AuAl2 (purple plague) [Fm-3m, cubic], boron trapped by the gold vacancy, B next to 8 Al by PBEsol on rescaled r2SCAN geometries (remark: not checked against measurements; the lowest interstitial has a host atom off its site, which may take a high barrier to reach) → Eb of interstitial B to the vacancy (no ZPE, Eb > 0 for attraction) 3.38 eV, vacancy trap binding energy for the boron interstitial (attraction positive, r2SCAN ZPVE included) 3.38 eV
PtAl2 (platinum dialuminide) [Fm-3m, cubic], boron trapped by the platinum vacancy, B next to 8 Al by PBEsol on rescaled r2SCAN geometries (remark: not checked against measurements; the lowest interstitial has a host atom off its site, which may take a high barrier to reach; in the undisturbed crystal it would dissolve less, bind to vacancies much more strongly and perhaps move faster) → Eb of interstitial B to the vacancy (no ZPE, Eb > 0 for attraction) 2.24 eV, vacancy trap binding energy for the boron interstitial (attraction positive, r2SCAN ZPVE included) 2.24 eV
NbC (niobium carbide) [Fm-3m, cubic], boron trapped by the niobium vacancy, B next to 3 C by r2SCAN (remark: not checked against measurements) → Eb of interstitial B to the vacancy (no ZPE, Eb > 0 for attraction) 3.23 eV, interstitial B–vacancy binding energy including zero-point energy (positive = attractive) 3.24 eV
NbSi2 [P6222], B trapped at a vacancy of Nb, B next to 4 Si by RPBE on rescaled r2SCAN geometries (remark: not checked against measurements) → Eb of interstitial B to the vacancy (no ZPE, Eb > 0 for attraction) 0.52 eV, vacancy trap binding energy for the boron interstitial (attraction positive, r2SCAN ZPVE included) 0.51 eV